Formula & Symmetry & Case & Method & Remark & Result \\
\hline
Gd-doped wurtzite AlN with Gd on 8.33% of cation sites & - & (0001) film at -2% biaxial strain, one quasi-random Al44Gd4N48 cell, single domain & r²SCAN+rVV10 & - & clamped-ion piezoelectric constant e33 -0.59 C/m²; internal-strain part of the piezoelectric constant e33 1.81 C/m²; clamped-ion elastic constant C33 473 GPa \\
an isolated pair of neutral In and W atoms & - & lowest electronic state found, head-on collision, by centre-of-mass energy & scalar-relativistic MP2 & not checked against measurements; lacks spin-orbit coupling, which matters here & distance of closest approach (at 1 eV) 2.158 Å; distance of closest approach (at 3 eV) 2.013 Å; distance of closest approach (at 30 eV) 1.526 Å; distance of closest approach (at 100 eV) 1.234 Å \\
(La, Sc) co-substituted perovskite CaTiO3 (2 La on Ca sites and 2 Sc on Ti sites per 8 formula units) & - & one quasi-random cell, stress-free, space group P1, pseudocubic axes a ≤ b ≤ c & r²SCAN+rVV10 & not checked against measurements & lattice constant a 3.870 Å; lattice constant b 3.873 Å; lattice constant c 3.889 Å; volume per formula unit 58.28 Å³ \\
a-InGaZnO (In:Ga:Zn = 2:3:1) with one O atom replaced by F & - & at an O site originally bonded to Ga at 1.83 Å, In at 2.01 Å, In at 2.33 Å, Fermi level at the conduction band minimum, against ½F2 and ½O2 & hybrid DFT (HSE06) & a learned potential made the glass; not checked against measurements; one site in one model & formation energy (charge +1) -0.61 eV \\
parallel bilayer of CdI2-type CaCl2 on InSe sliding from AbbA BcA to AbbA CaB stacking & - & sites lettered from the bottom, anions in capitals, strained to a common lattice & r²SCAN+rVV10 & not checked against measurements & sliding barrier (out of AbbA CaB stacking) 18.38 meV per unit cell; sliding barrier per area (out of AbbA CaB stacking) 1.309 meV/Å²; sliding barrier (out of AbbA BcA stacking) 14.49 meV per unit cell; peak interlayer shear stress (out of AbbA CaB stacking) 285 MPa \\
amorphous mixed oxide of indium, gallium and zinc in the atomic proportions 1:3:2 & - & Ga atom (with a share of the trapped electrons; neighbours O at 1.86, 1.97, 1.99 and 1.99 Å; nearest metal In at 2.78 Å; 1.85 Å from the defect) at an O vacancy (charge 0; the missing O was bonded to 2 In and 1 Ga; nearest metals In at 1.6 Å, Ga at 1.9 Å, In at 2.0 Å, Ga at 3.2 Å and Ga at 3.2 Å) & r²SCAN ΔSCF & not checked against measurements; a learned potential made the glass & core-level Ga 2p binding-energy shift (relative to its element's mean in the defect-free film) 0.25 eV \\
phosphorus–copper neutral-atom pair in isolation & - & lowest electronic state found, head-on collision, by centre-of-mass energy & scalar-relativistic ωB97M-V & not checked against measurements & distance of closest approach (at 1000 eV) 0.4704 Å; distance of closest approach (at 3000 eV) 0.3154 Å \\
CCN(ads) → CN(ads) + C(ads) on mixed-terminated (Al/Ni) NiAl(110) & - & - & harmonic transition-state theory on optB88-vdW//rev-vdW-DF2 & the same calculation in rev-vdW-DF2 missed its lab check on barriers & log10 of the forward rate constant in s⁻¹ (200 °C) -1.2; log10 of the forward rate constant in s⁻¹ (300 °C) 1.3; log10 of the forward rate constant in s⁻¹ (400 °C) 3.1; log10 of the backward rate constant in s⁻¹ (300 °C, per site at unit coverages) 0.8 \\
Si(110) covered with hydrogen except at the reacting site & - & band of the bend of SiH bonded to three Si (4 modes per cell) at the reacting site after the step Cl* + H* → HCl(g) (at two bonded surface atoms (Si-Cl and Si-H)), 1.3 nm² cell & DFT (PBEsol) & not checked against measurements; the product may have lower forms; rough, from few k-points & infrared intensity (per cell, summed over both in-plane directions) 1100 km/mol \\
gaseous ZrCl2(NMe2)2 & - & name: dichlorobis(dimethylamido)zirconium & ωB97X-D3(BJ) & - & zero-point energy 4.540 eV \\
the aqueous cleavage of the Si-N bond of Si(NH2)2F-NHSiH3 (a cluster model of silicon nitride) by H2O2 (keeping its O-O bond) & - & 3 further explicit waters, etchant at 1 mol/L, associative path & ωB97M-V/SMD//B3LYP-D4 & this method missed its lab check & Gibbs energy of the reactant complex relative to the separated reactants (25 °C) 21.7 kJ/mol; Gibbs energy of the first transition state relative to the separated reactants (Si-O forms, 25 °C) 43.5 kJ/mol; Gibbs energy of the first intermediate relative to the separated reactants (adduct, 25 °C) 32.0 kJ/mol; Gibbs energy of the second intermediate relative to the separated reactants (adduct, 25 °C) 52.4 kJ/mol; Gibbs energy of the third intermediate relative to the separated reactants (adduct, 25 °C) -21.3 kJ/mol; Gibbs energy of the fourth intermediate relative to the separated reactants (adduct, 25 °C) 2.1 kJ/mol \\
interstitial Pd inside the layer in free-standing monolayer 2H-MoS2 & - & - & hybrid DFT (HSE06) & the same atoms are lower as another defect; such sites, shapes and spins missed their lab check & net spin moment (charge +2) 0.0 μB; distance from the Pd atom to its nearest neighbour, S (charge +2) 2.27 Å; Bader charge of the Pd atom (charge +2) 0.02 e; net spin moment (charge +1) 1 μB; distance from the Pd atom to its nearest neighbour, S (charge +1) 2.26 Å; Bader charge of the Pd atom (charge +1) 0.04 e \\
θ-alumina & C2/m & vacancy-F pair (V_O–F_O), in the lowest form on its migration path & DFT (r2SCAN) & the pair may not be bound; a rival form or path lies close; not checked against measurements & relaxation volume (charge +3, Fermi level at the valence band top) 4.2 Å³; relaxation volume (charge +3, Fermi level at the conduction band bottom) 25.8 Å³ \\
gaseous OsCl3 & - & name: osmium trichloride & ωB97X-D3(BJ) & - & Hirshfeld charge on the Os atom 0.32 e; least positive Hirshfeld charge on one Cl atom -0.13 e; most positive Hirshfeld charge on one Cl atom -0.05 e; Hirshfeld spin population on the Os atom 2.29; lowest Hirshfeld spin population on one Cl atom 0.23; highest Hirshfeld spin population on one Cl atom 0.24 \\
the reaction AlH3I* → AlH2I* + H* on Al/Sc-terminated Al3Sc(111) & - & - & harmonic transition-state theory on r²SCAN+rVV10//rev-vdW-DF2 & the same calculation in rev-vdW-DF2 missed its lab check on barriers; the saddle has no imaginary mode on a rigid slab & log10 of the backward rate constant in s⁻¹ (300 °C, per site at unit coverages) 6.4 \\
O adsorbed on Si-terminated IrSi(011) & - & axes b < a < c, 1.3 O atoms/nm², most stable site & BEEF-vdW on rescaled rev-vdW-DF2 geometries & the same calculation in rev-vdW-DF2 missed its lab check on pure metals & adsorption energy (O taken from gaseous H2O minus H2, negative if exothermic) 0.09 eV \\
cation-deficient wurtzite GaN with 4.17% of cation sites vacant to compensate Ti on 12.5% of cation sites & - & stress-free, one quasi-random Ga40Ti6N48 cell, uniform polarization reversal through the layered hexagonal structure & HSE06 on r²SCAN+rVV10 geometries & - & calculated band gap (at the transition state) 2.7 eV \\
Co impurity at the Σ9 (114)[1-10] symmetric tilt grain boundary in body-centered cubic W & - & most stable interstitial site, one solute atom per 0.85 nm² & DFT (r2SCAN) & this method missed its lab check & segregation energy from a substitutional site in bulk W (negative if bound) -1.10 eV \\
substitutional Cl on Al sites at the Al3Sc(111)/TaN(0001) interface (WC-type TaN, N-terminated) & - & one solute atom per 0.87 nm², matched at 1:4 surface cells, rotated by 0°, TaN strained by -1.6% and -1.6% & DFT (r2SCAN) & not checked against measurements; an idealized interface, with no sites tried inside the TaN; the fracture surfaces are metastable; the conductor would break within itself first & free-surface segregation energy from a substitutional site in bulk Al3Sc (negative if bound) (solute on the TaN fracture surface) -3.83 eV \\
w-GaN(0001) capacitor (Pt(111) electrodes, shorted, V = 0) & - & 8 cation planes thick, fcc Pt strained to fit the film, abrupt single-domain model, planes counted from the interface that the polarization points away from & r²SCAN+rVV10 & not checked against measurements & out-of-plane polar cation-anion offset in cation plane 1 0.59 Å; out-of-plane polar cation-anion offset in cation plane 2 0.64 Å; out-of-plane polar cation-anion offset in cation plane 3 0.64 Å; out-of-plane polar cation-anion offset in cation plane 4 0.64 Å; out-of-plane polar cation-anion offset in cation plane 5 0.64 Å; out-of-plane polar cation-anion offset in cation plane 6 0.64 Å \\
samarium aluminate perovskite & - & - & r²SCAN+rVV10 with PBEsol's Born charges and ε∞ & - & static dielectric constant (at 0 K) 20 \\
gaseous Ru(CO)4(PMe3) & - & name: tetracarbonyl(trimethylphosphine)ruthenium & PBE0-D3(BJ)//ωB97X-D3(BJ) & not checked against measurements & vertical ionization energy 7.67 eV; adiabatic ionization energy 6.71 eV \\
Ni(acac)2 adsorbed on bare NiSi(010), in the setting Pnma, whose b is the shortest axis & - & coverage 0.44 per nm², intact & rev-vdW-DF2 & not checked against measurements; the thin slab distorts; the surface is metastable, as it has a lower form & adsorption energy (negative if bound) -2.93 eV \\
the gas-phase ion-pair formation e⁻ + Ti(vinyl)Cl3 → TiCl3⁻ + C2H3⁺ + e⁻ & - & - & PBE0-D3(BJ)//ωB97X-D3(BJ) & not checked against measurements & thermochemical threshold energy at 0 K 9.14 eV \\
Cl on the Mo site at the (112)[1-10] symmetric tilt grain boundary in C11b MoSi2 & - & one solute atom per 0.82 nm² & DFT (r2SCAN) & not checked against measurements & Rice-Wang change in the work of separation per solute atom (negative if embrittling) (solute at its most stable site on either fracture surface) -4.88 eV; change in the work of separation per area (solute at its most stable site on either fracture surface) -0.96 J/m²; free-surface segregation energy from a substitutional site in bulk MoSi2 (negative if bound) (solute at its most stable site on either fracture surface) -7.01 eV \\
clean (111) surface of iridium & - & O atom (bonded to H and C) of intact adsorbed HCOOH, coverage 0.98 per nm² & PBEsol ΔSCF on r²SCAN+rVV10 geometries & not checked against measurements & core-level O 1s binding-energy shift (relative to O bonded to H and C in gaseous HCOOH, after adding the adsorbate-free surface's work function) -1.98 eV \\
t-HfO2 (001) slab in vacuum (P42/nmc, 6 cation layers) & - & indexed on a 3.6 × 3.6 × 5.2 Å cell, with 1 × (O replaced by 2 F) on each face per 25 Å² cell & r²SCAN+rVV10 & not checked against measurements & energy of the crystal that it was cut from relative to the bulk monoclinic (P21/c) phase 127.8 meV per cation \\
gas-phase reaction Al(CH3CH(CH2)CH3)2(Me-amd) → Al(CH3CH(CH2)CH3)(Me-amd)(CH3) + CH3CHCH2 & - & Me-amd: N,N'-dimethylacetamidinate & CCSD(T)//PBE0-D3(BJ) & the same calculation in ωB97M-V missed its lab check & reaction enthalpy at 298 K 78.2 kJ/mol \\
aqueous species Ta(HPO4)(OH)4(H2O)⁻ & - & octahedral, singlet, ligand bound by 1 phosphoryl O, protonated at phosphoryl O; ligand, in any protonation state: phosphate & B3LYP-D4/C-PCM with no outer waters & - & highest harmonic wavenumber 3844 cm-1 \\
dissociative electron ionisation of an isolated CuF(NH2) molecule into CuF⁺, neutral NH2 and 2 outgoing electrons & - & - & PBE0-D3(BJ)//ωB97X-D3(BJ) & not checked against measurements & thermochemical threshold energy at 0 K 13.00 eV \\
amorphous SiO2 with 4.1 OH per nm² & - & reaction O-H* + Mo(NtBu)2(NMe2)2 → O-Mo(NtBu)2(NMe2)* + HNMe2 (Mo(NtBu)2(NMe2)2 = bis(tert-butylimido)bis(dimethylamido)molybdenum), 1.45 nm² cell, gas at 10 Pa & transition-state theory on ωB97M-V//r²SCAN+rVV10 & r2SCAN+rVV10 missed its lab check on sticking probabilities; an upper limit; no saddle was found; one patch of a glass that a learned potential made; the slab has a lower form & log10 of the net rate per site in s⁻¹, ignoring competing reactions (150 °C) 4.2; log10 of the net rate per site in s⁻¹, ignoring competing reactions (250 °C) 4.1; log10 of the net rate per site in s⁻¹, ignoring competing reactions (350 °C) 4.1; log10 of the net rate per site in s⁻¹, ignoring competing reactions (450 °C) 4.0 \\
gaseous RhCl2(OH)⁻ & - & doublet, anion of: dichloro(hydroxo)rhodium & ωB97M-V//ωB97X-D3(BJ) & - & electronic energy of the quartet relative to the doublet 0.38 eV \\